Calculated properties

Q: What does HSE06 on r2SCAN geometries give for an O atom (bonded to 2 Ga and 1 Zn; 3.24 Å from the defect) at an O vacancy holding two H (charge 0; as two H on metals; the missing O was bonded to 1 Ga and 3 Zn; nearest metals Ga at 1.8 Å, Zn at 2.1 Å, Zn at 2.2 Å, Zn at 3.1 Å and Zn at 3.2 Å) in amorphous Ga-Zn oxide (Ga:Zn = 1:2) (remark: such values missed their lab check; a learned potential made the glass; includes a lasting rearrangement of the glass)?
A: The ¹⁷O quadrupole coupling C_Q (eQV_zz/h) is 5.95 MHz.

Task: estimate the r2SCAN+rVV10 result for the band of the symmetric Si-C stretch of CH3 bonded to Si (mixed with the symmetric Si-O stretch of O bonded to two Si; 4 modes per cell) on α-cristobalite SiO₂(101) surface with 2.4 trimethylsiloxy and 2.4 OH groups per nm² (slab model with a cell area of 1.6 nm²) (remark: not checked against measurements; one of several forms of this termination; less sure, as it couples to atoms that were held).
Answer: IR intensity per cell from the dynamic dipole normal to the surface 18 km/mol

Q: What does r²SCAN give for an O atom (bonded to 2 In, 1 Ga and 1 Zn at 1.87 to 2.25 Å) in amorphous oxide with a metal composition of In:Ga:Zn = 2:1:3 (non-defective cell, melt-quench realization 5) (remark: such values missed their lab check; a learned potential made the glass)?
A: The ¹⁷O quadrupole coupling C_Q (eQV_zz/h) is 3.15 MHz and the asymmetry parameter η of the electric field gradient tensor is 0.58.

Task: estimate the HSE result for the Cl interstitial in gallium mononitride (GaN) (charge state +1).
Answer: dNN(Cl–N) 1.66 angstrom, dNN(Cl–Ga) 2.19 angstrom, d(Cl–Ga) for the 2nd closest Ga atom 2.32 angstrom and d(Cl–N) for the 2nd closest N atom 2.35 angstrom

Task: estimate the HSE result for the complex formed by Hf-site Ba and Hf-site W in monoclinic hafnium(IV) oxide in P2₁/c (lowest formation energy configuration for each q) (remark: the supercell may bias an open shell's anisotropy; not checked against measurements).
Answer: dΔE_f/dε for (001) in-plane biaxial strain (positive in tension), q = -1, εF = 0 at the VBM -271 meV/% and linear coefficient of E_f(ε) for uniaxial stress in the [100] direction, ε > 0 in tension, charge state -1, εF at the VBM -142 meV/%

Q: What does r2SCAN+rVV10 give for the Ag(111) surface carrying 3.5 adsorbed nitrogen atoms per nm², with no termination before adsorption (in-plane supercell area: 0.86 nm2) (remark: a rebuilt layer, which a real surface needn't reach; this method missed its lab check on level shifts)?
A: The work function (WF) is 4.91 eV and the change in surface work function compared with the surface before modification is 0.41 eV.

Task: estimate the rev-vdW-DF2 on r2SCAN+rVV10 geometries result for one Ti atom on free-standing pristine monolayer 1T-PtS2 (remark: not checked against measurements; may not be converged; a trap on the path costs more to leave).
Answer: penetration barrier through the sheet from the landing site 0.33 eV

Q: What does harmonic transition-state theory on rev-vdW-DF2 give for *HCHO → *CH₂ + *O on C₂H₅*-precovered Ru(0001), 5.9 C₂H₅* nm⁻² (periodic surface cell of 1.02 square nanometres) (remark: this method missed its lab check on clean surfaces' barriers; any barrier to entering the layer is left out)?
A: The log10 of the reactive sticking coefficient at 300 °C, neglecting site blocking by the layer is -5.2.

Task: estimate the ωB97M-V//ωB97X-D3(BJ) result for the gas-phase conversion of Ti(OH)I₃ to Ti(OH)₂I₂ via protonolysis by H₂O with release of HI (remark: this method missed its lab check on activation energies; a structure keeps a stray imaginary mode).
Answer: H(TS) − H(separated reactants) at 298 K on the singlet (S = 0) surface 29.5 kJ/mol

Q: What does HSE06 ΔSCF on r2SCAN geometries give for an In atom (neighbours O at 2.05, 2.05, 2.10 and 2.17 Å; nearest metal Ga at 3.22 Å; 2.55 Å from the defect) at an O vacancy (charge +2; the missing O was bonded to 3 In and 1 Zn; nearest metals Zn at 2.4 Å, In at 2.4 Å, In at 2.5 Å, In at 2.7 Å and In at 2.9 Å) in amorphous oxide with a metal composition of In:Ga:Zn = 1:3:6 (remark: not checked against measurements; a learned potential made the glass; includes a lasting rearrangement of the glass; without the cell's charged background, about 0.2 eV higher per unit of positive charge)?
A: The In 3d core-level shift (CLS) from the mean In binding energy in the pristine film is 0.77 eV.

Task: estimate the transition-state theory on RPBE-D3(0) on r2SCAN+rVV10 geometries result for an isolated Cl atom on unsupported monolayer WSe₂ (1H phase) with one upper-surface Se vacancy (remark: not checked against measurements; bonds of the sheet break open; the atom probably desorbs more easily than it passes; rough, by a factor of ten or more; no tunnelling).
Answer: base-10 log of the rate constant for penetrating the sheet in s⁻¹, from the site reached on landing from above, at 25 °C -101.0 and base-10 log of the rate constant for penetrating the sheet in s⁻¹, from the site reached on landing from above, at 400 °C -37.7

Q: What does r2SCAN+rVV10 give for layered hexagonal (held flat) GaN with Ca on 8.33% of the cation sites and Si on 8.33% of the cation sites (clamped to the wurtzite phase's (0001) plane at -2% biaxial strain, one quasi-random Ga40Ca4Si4N48 cell)?
A: The crystal volume per cation-sublattice site is 23.48 Å^3, the c/a axial ratio is 1.757 and the mean biaxial stress (tension positive) is -17.4 GPa.